First-principles data

Ru(10$\bar{1}$0) with 4.4 F/nm² on the terrace, etch step *RuF2 + *F → RuF3(g) (the Ru is an adatom, and takes F from the terrace), 0.92 nm^2 surface supercell | r2SCAN+rVV10 (remark: its electronic state is in doubt; r2SCAN+rVV10's magnetism here may be an artefact) | Ru-F distance at the transition state (a bond that the reaction forms): 2.84 Å | Ru-F distance at the transition state (a bond that the reaction breaks, shorter of two): 1.96 Å | Ru-F distance at the transition state (a bond that the reaction breaks, longer of two): 2.72 Å | lower bound on the transition state's imaginary frequency: 97 cm-1